1. chalcopyrite CuAlS2 [I-42d, no. 122]: a fit to the RPA's screening (on r2SCAN's bands) inverse range of the screening 1.28 Å⁻¹
2. orthorhombic InCl [Cmcm, no. 63]: a fit to the RPA's screening (on r2SCAN's bands) inverse range of the screening 1.17 Å⁻¹
3. monoclinic LiBe2AlSe4 [Pc, no. 7]: a fit to the RPA's screening (on r2SCAN's bands) inverse range of the screening 1.22 Å⁻¹
4. 2H-CdI2: a fit to the RPA's screening (on r2SCAN's bands) inverse range of the screening 1.19 Å⁻¹
5. rhombohedral CaPb2I6 [R-3m, no. 166]: a fit to the RPA's screening (on r2SCAN's bands) inverse range of the screening 1.12 Å⁻¹
6. rhombohedral CaSnN2 [R-3m, no. 166]: a fit to the RPA's screening (on r2SCAN's bands) inverse range of the screening 1.43 Å⁻¹
7. tetragonal Cs3BrCl2 [P4/mmm, no. 123]: a fit to the RPA's screening (on r2SCAN's bands) inverse range of the screening 1.25 Å⁻¹
8. tetragonal ZnS3 [P-421m, no. 113]: a fit to the RPA's screening (on r2SCAN's bands) inverse range of the screening 1.20 Å⁻¹
9. rhombohedral KSbF6 [R-3, no. 148]: a fit to the RPA's screening (on r2SCAN's bands) inverse range of the screening 1.47 Å⁻¹